Crystal & Theory & Remark & Core-level Al 2p3/2 binding energy (interior line, about 4 Å deep, from the vacuum level, calibrated to one measured line) [eV] \\
\hline
bare α-Al2O3 (1-102) substrate & HSE06 ΔSCF on r2SCAN+rVV10 geometries & its calibration, in a metal, may not carry over & 79.05 \\